At the LAK on r2SCAN geometries level, a Ga atom (bonded to 4 O; 3.21 Å from the defect) at interstitial H (charge -1; as H on metal; nearest metals In at 1.8 Å, In at 3.0 Å, Ga at 3.1 Å, Ga at 3.2 Å and Ga at 3.2 Å) in non-crystalline In–Ga–Zn oxide with [In]:[Ga]:[Zn] = 1:4:1 (remark: such values missed their lab check; a learned potential made the glass; usually not the lowest form at this charge; includes a lasting rearrangement of the glass) shows a ⁷¹Ga C_Q of 27.7 MHz.

According to B3LYP-D4/C-PCM, the transition state in the aqueous cleavage of the Ge-Ge bond of GeH2(OH)-GeH3 (a cluster model of germanium) by acid hydrolysis with H3O⁺ (3 further explicit waters, etchant at 1 mol/L, direct path with no adduct; at this point: Ge-O forms, Ge-Ge breaks and H transfer) has a d(Ge–Ge) for the bond to the leaving group of 3.530 Å, an imaginary frequency magnitude of 83 1/cm, a Ge···O distance for the bond being formed of 1.869 Å and an angle between the incoming and leaving groups at the reaction center of 160 deg.

At the r2SCAN level, a cadmium divacancy in zinc-blende CdTe (most stable configuration of each charge state) (remark: the pair may not be bound; not checked against measurements) shows a P_min (q = -3, EF at VBM), lowest principal value of the elastic dipole tensor Pij (P > 0 for expansion) of -14.9 eV, a middle of the three eigenvalues of the elastic dipole P, charge state q = -3, Fermi level pinned at the VBM, P > 0 for expansion of -12.7 eV and a largest principal value of the elastic dipole tensor in charge state -3 with the Fermi level at the VBM (positive for lattice expansion) of -11.9 eV.

At the r2SCAN on r2SCAN+rVV10 geometries level, reacted ZrCp(NMe2)3 (split into C9H17FN2Zr (with F from the slab, on F) and C2H6N (on Si)) on F–Si(100)(2×1) with one Si–F bond per dimer atom (0.85 nm⁻² coverage) (remark: other products may be lower) shows a ΔE_vac relative to the adsorbate-free surface of -1.24 eV.

According to DD-PBE0 on HSE06 geometries, an Au-on-Ga substitution in beta-Ga2O3 (charge -1, spin 1/2, on the Ga site with 6 O at a mean 2.00 Å, about C1 symmetry, nucleus: O with 3 Ga at 1.85 to 2.08 Å and 1 Au at 2.17 Å, 2.17 Å from the atom with the most spin) has an isotropic hyperfine parameter a for ¹⁷O of -63.3 MHz, a ¹⁷O dipolar hyperfine coupling T (A∥ = a_iso + 2T) of -17.7 MHz, a ¹⁷O quadrupolar coupling constant CQ of -1.95 MHz and a net unpaired spin inside the atomic Voronoi polyhedron of 0.103 electrons.

At the r2SCAN level, Ni migration by the vacancy mechanism in TiSi [Pnma] (on Si's site, paired with a vacancy of Si, axes b < c < a) (remark: this method missed its lab check; an upper bound) shows an Ea for diffusion at constant cv of 2.77 eV.

According to r2SCAN+rVV10, a surface Ti atom (bonded to 2 N, and to 3 O of the adsorbate; 1.4 Å above the adsorbate-free surface's top heavy atom) beside reacted O3 (split into HO2 (with H from the slab, on Ti) and O (on Ti)) on TiN(111) with a full NH adlayer extending the nitrogen sublattice (1.08 nm⁻² coverage) (remark: an idealized termination; other products may be lower) has a smallest bond length d(Ti–N) of 2.04 Å, a maximum Ti–N bond length of 2.12 Å, a shortest surface–adsorbate Ti–O distance of 1.66 Å and a d_max(Ti–O) to the adsorbate of 2.10 Å.

According to PBEsol ΔSCF on r2SCAN+rVV10 geometries, a C atom (bonded to 3 H and Si) of intact adsorbed SiMe3Cl on F-covered AlN(0001) (3 F per 4 topmost Al) (1.00 nm⁻² coverage) (remark: its lab check passed, but had no case like this; the slab has an unscreened polarization field; the slab's own field lowers the top's lines by roughly 0.55 eV against the substrate's; at best metastable, as a reacted form is lower; a bond of the surface opens) has a BE(C 1s) relative to E_vac of the surface prior to adsorption (single-line experimental calibration) of 290.79 eV.

According to PBEsol on rescaled r2SCAN geometries, the Cu–Cu solute pair (both atoms on Ru lattice sites) in Ru [P6_3/mmc] (96-site supercell, pair separation 2.63 Å, lattice-site separation 2.65 Å, 4 common host neighbors) (remark: the same calculation in r2SCAN missed its lab check on indium's pairs in Cu and Ag) has a binding energy (positive for attraction) of 0.231 eV.

According to HSE06, the F dopant at the O site of amorphous Ga-Zn-O with cation ratio Ga:Zn = 1:2 (O site, d(O–Ga) = 1.83, 1.85 Å and d(O–Zn) = 1.99 Å in the pristine structure, EF = E_CBM, chemical potentials from ½F2 and ½O2) (remark: a learned potential made the glass; not checked against measurements; one site in one model; includes a lasting rearrangement of the glass) has an E^f (q = +1) of -0.14 eV.

According to r2SCAN, monoclinic ZrO2 (P21/c) alloyed with Si and Sn at 3.12% and 3.12% of the metal sites, respectively (fully relaxed, single Zr30SiSnO64 SQS) (remark: not checked against measurements) has a calculated energy gap (counting any defect levels) of 4.13 eV.

At the RPBE//rev-vdW-DF2 level, TiCp2 adsorbed on Si/Ti-terminated C54-TiSi2(131) (axes a < b < c) (remark: the same calculation in rev-vdW-DF2 missed its lab check; an adsorbate's ring lies on the surface, and has nearly left its metal) shows a reaction energy of formation from solid titanium, gaseous CH4 and gaseous H2 of 10.60 eV.

According to r2SCAN, an O vacancy with added 2 H near the interface of HfO2 on Si(001) (2.7 Å into the amorphous HfO2 from interface 1, the upper (001) face of Si against HfO2) (remark: one site in one model; a nearby site is lower; a lower state of another sort isn't counted; a lower structure may be missing; not checked against measurements) has an energy of passivation with H2 molecules as the source or sink of atoms (EF midway between the Si VBM and CBM, negative if exothermic) of -0.39 eV.

At the r2SCAN level, a C-on-Si substitution next to a C-on-Si substitution in beta-Si3N4 [P6_3/m] (most stable configuration of each charge state) (remark: the pair may not be bound; not checked against measurements) shows a minimum principal component of the elastic dipole tensor for q = 0 (positive = expansive) of -23.5 eV, a P2 (q = 0), elastic dipole tensor eigenvalue with P1 ≤ P2 ≤ P3 (positive for expansion) of -16.2 eV and an elastic dipole tensor, max. principal value (q = 0, > 0 for expansion) of -7.8 eV.

According to HSE06 on r2SCAN+rVV10 geometries, La/Ta co-substituted Pca2₁ Hf0.5Zr0.5O2 (La on 6.25% of cation sites, Ta on 6.25% of cation sites) (coherent with the (001) plane of the polar phase at 0% biaxial strain, in its own most stable orientation, one SQS supercell (Hf14Zr14La2Ta2O64)) (remark: not checked against measurements) has a shift of the highest occupied level from its position in the polar Pca2_1 film, using anion alignment of 0.00 eV and a conduction band edge relative to that of the polar Pca21 film, with levels aligned at the anions of 0.00 eV.

At the PBEsol level, wurtzite GaN with As on 2.08% of the anion sites (stress-free, Ga48N47As cell, lowest unconstrained path found for polarization reversal in 48 formula units) (remark: not checked against measurements) shows an activation barrier for ferroelectric switching of 108.8 meV per formula unit.

According to r2SCAN, an O atom (bonded to 3 In; 3.29 Å from the defect) at an O vacancy (charge 0; the missing O was bonded to 4 In; nearest metals In at 1.7 Å, In at 2.0 Å, In at 2.5 Å, In at 2.9 Å and Zn at 3.7 Å) in non-crystalline In–Ga–Zn oxide with [In]:[Ga]:[Zn] = 10:1:1 (remark: not checked against measurements; a learned potential made the glass; with the core hole its sign may differ) has an initial-state O 1s core-level shift (CLS) from the mean O binding energy in the defect-free film of -0.27 eV and an O 1s binding energy shift in the initial-state approximation, relative to the same atom without the defect of -0.14 eV.

At the PBEsol level, the band of the bend of OH bonded to Hf and Si (mixed with the Si-O stretch of O bonded to Hf and Si; 2 modes per cell) at the reacting site after the step O-HfI3* + NH3 → O-HfI2(NH2)* + HI (earlier: HfI4 binds at O-H and loses I as HI) on α-cristobalite SiO2(101) with 4.9 single silanols per nm² (1.6 nm² cell) (remark: such values missed their lab check in r2SCAN+rVV10; another conformer than in r2SCAN+rVV10; the product may have lower forms) shows a mean harmonic wavenumber weighted by IR intensity of 1000 1/cm.

According to LAK on r2SCAN geometries, an In atom (neighbours O at 2.09, 2.14, 2.15, 2.19, 2.25 and 2.36 Å; nearest metal Ga at 2.97 Å; 5.24 Å from the defect) at an O vacancy holding one H (charge 0; as H on metal; the missing O was bonded to 1 In and 2 Zn; nearest metals Zn at 1.6 Å, Zn at 2.0 Å, In at 2.1 Å, Zn at 3.8 Å and In at 4.0 Å) in amorphous InGaZnO4 with a low mass density of 5.24 g cm⁻³ (remark: not checked against measurements; a learned potential made the glass; it may ionize in a larger cell; the isotropic part lacks core polarization; this form is never the stable one in HSE06) has a ¹¹⁵In isotropic hyperfine coupling constant of 219 MHz, a smallest-magnitude principal value of the ¹¹⁵In hyperfine tensor of 215 MHz, an intermediate-magnitude principal value of the ¹¹⁵In hyperfine tensor of 216 MHz and a ¹¹⁵In A-tensor principal value (largest by absolute value) of 225 MHz.

According to LAK on r2SCAN geometries, a Zn atom (bonded to 5 O; 2.48 Å from the defect) at an O vacancy (charge 0; the missing O was bonded to 1 In, 2 Ga and 1 Zn; nearest metals Ga at 1.8 Å, In at 1.8 Å, Zn at 2.5 Å, Ga at 2.5 Å and Ga at 3.5 Å) in non-crystalline In–Ga–Zn oxide with [In]:[Ga]:[Zn] = 3:2:1 (remark: such values missed their lab check; a learned potential made the glass) has a nuclear quadrupole coupling constant C_Q of ⁶⁷Zn of 27.0 MHz.

At the r2SCAN+rVV10 level, the removal of one surface atom as NbO(g) on initially clean NbN(100) after O-for-N substitution at 5.2 nm⁻² (surface unit cell of 0.78 nm²) (remark: not checked against measurements; an upper bound; the slab may be too thin) shows a ΔE_rem (minimum over sites found, any ligands supplied by the surface) of 7.41 eV.

According to r2SCAN, an isolated 1.19 nm thick (111) slab of Au [Fm-3m] (slab of 5 atomic layers, ordered N adlayer (6.8 atoms/nm²) on the top surface) (remark: the adsorbed layer is unstable against desorbing as molecules) has a relaxed interlayer distance between layers 1 and 2 from the top of 2.447 Å, a relaxed interlayer distance between layers 2 and 3 from the top of 2.373 Å and a relaxed interlayer distance between layers 3 and 4 from the top of 2.371 Å.

According to transition-state theory on r2SCAN+rVV10, a single Sn adatom on Ta(100) (remark: this method missed its lab check on barriers) has a hopping rate per path in the easiest direction at 25 °C of 9.5e-18 s⁻¹, a hopping rate per path in the easiest direction at 100 °C of 8.4e-12 s⁻¹, a hopping rate per path in the easiest direction at 250 °C of 5.1e-05 s⁻¹ and a hopping rate per path in the easiest direction at 400 °C of 0.29 s⁻¹.

According to rev-vdW-DF2, SiCl2CH3 adsorbed on Si-terminated Mo5Si3(110) (remark: this method missed its lab check) has an E_form using CH4, SiH4, HCl and H2 gases as references of -2.55 eV.

According to r2SCAN, an O atom (neighbours Ga at 1.84 Å (which has 4 O), Ga at 1.86 Å (3 O), Zn at 2.00 Å (4 O); 2.42 Å from the defect) at an O vacancy holding one H (charge 0; as H on metal; the missing O was bonded to 2 Ga and 1 Zn; nearest metals Ga at 1.8 Å, Zn at 2.0 Å, Ga at 2.2 Å, Ga at 2.6 Å and Ga at 2.8 Å) in amorphous gallium-zinc oxide (5:1 Ga:Zn) (remark: not checked against measurements; a learned potential made the glass; it may ionize in a larger cell; this form is never the stable one in HSE06) has a ¹⁷O isotropic hfcc of -45.8 MHz, a ¹⁷O hyperfine coupling Axx (smallest-magnitude principal value) of -36.2 MHz, an intermediate-magnitude principal value of the ¹⁷O hyperfine tensor of -36.5 MHz and a ¹⁷O hyperfine principal value (largest in magnitude) of -64.7 MHz.

At the HSE06 level, a Zr-on-Hf substitution next to a Sn-on-Hf substitution in monoclinic HfO2 (charge -1, spin 1/2, about C1 symmetry, nucleus: O with 1 Zr at 2.02 Å, 1 Hf at 2.10 Å and 1 Sn at 2.10 Å, 2.1 Å from the atom with the most spin) (remark: this charge is never the stable one) shows a principal component of A(¹⁷O) with the smallest absolute value of -68.7 MHz, an intermediate-magnitude principal value of the ¹⁷O hyperfine tensor of -69.2 MHz, a largest-magnitude principal value of the ¹⁷O hyperfine tensor of -97.4 MHz and an A_iso^core(¹⁷O) of 6.62 MHz.

At the HSE06 level, a W-on-Hf substitution next to a La-on-Hf substitution in ordered Hf0.5Zr0.5O2 [Pc] (polar orthorhombic phase, Hf and Zr in alternate (001) planes, charge -1, spin 1, about C1 symmetry, nucleus: W with 7 O at 2.02 to 2.19 Å, part of the defect and with the most spin) (remark: transition-metal guests' couplings missed their lab check; much of the isotropic part may be the PAW potential's error; the PAW potential made test molecules' isotropic parts too large; the orbital term is left out, and may be large; the isotropic part lacks core polarization; in a test radical the isotropic part was over 25% off the all-electron value) shows a smallest-magnitude principal value of A(¹⁸³W) of -166 MHz, a tungsten-183 principal hyperfine parameter (middle by magnitude) of -189 MHz and a ¹⁸³W hyperfine coupling Azz (principal component with the largest absolute value) of -193 MHz.

According to HSE06, a Rh-on-Ga substitution in ordered Ga0.875Al0.125As [F-43m] (chemically ordered alloy, 4a site, 4 As neighbors, mean bond length 2.46 Å, elemental reservoirs) (remark: a hybrid suits this metal reservoir poorly; not checked against measurements) has a defect formation energy E^f for a mid-gap Fermi level of 1.84 eV, a most stable charge state with the Fermi level at midgap of 0.00 e, a formation energy (charge +1, Fermi level at VBM) of 1.30 eV, a formation energy (charge 0, Fermi level at VBM) of 1.84 eV, a formation energy (charge -1, Fermi level at VBM) of 2.65 eV and a formation energy (charge -2, Fermi level at VBM) of 4.04 eV.

According to r2SCAN, Fe on B's site in BN [F-43m] (net spin 0 μB at charge +1 and 1 μB at charge 0, in a metastable form at charge 0) (remark: this method missed its lab check) has a (+/0) donor level above the valence band of 1.77 eV and a (+/0) donor level below the conduction band of 3.22 eV.

At the HSE06 level, an O vacancy with added H near the interface of amorphous ZrO2 on amorphous SiO2 (0.3 Å into the amorphous ZrO2 from interface 1) (remark: one site in one model; a metastable level; the glass itself may hold the carrier; the passivant doesn't stay bonded at the defect; includes a wider rearrangement of the stack; this method missed its lab check) shows a +3/+2 CTL referenced to the VBM of amorphous ZrO2 of 4.57 eV and a +2/+1 CTL referenced to the VBM of amorphous ZrO2 of 0.86 eV.

At the PBEsol ΔSCF on r2SCAN+rVV10 geometries level, a surface Mg atom (bonded to 5 O, and to N of the adsorbate; 0.1 Å above the adsorbate-free surface's top heavy atom; one of 2 alike) beside intact adsorbed SiMe2(NMe2)2 on clean (100)-oriented MgO surface (0.71 nm⁻² coverage) (remark: its lab check passed, but had no case like this; its calibration, in a metal, may not carry over) shows a BE(Mg 2p3/2) relative to E_vac of the surface prior to adsorption (single-line experimental calibration) of 53.49 eV.

According to rev-vdW-DF2 + harmonic transition-state theory, F diffusion away from the bulk at the Al-terminated NiAl(100) surface (F areal density 1.5 nm⁻², from the energetically preferred site 2.15–4.3 Å below the surface to that in the top 2.15 Å) (remark: not checked against measurements) has a log10 of the rate coefficient in 1/s at 200 °C of 11.7, a log10 of the rate coefficient in 1/s at 300 °C of 11.9 and a log10 of the rate coefficient in 1/s at 400 °C of 12.0.